DFT results

| compound | symmetry | functional | net spin moment [μB per atom] |
|---|---|---|---|
| thorium titanium nitride (ThTi6N2) | No. 139 | r2SCAN | 0.00 |
| Cr2Be17 intermetallic | No. 166 | r2SCAN | 0.26 |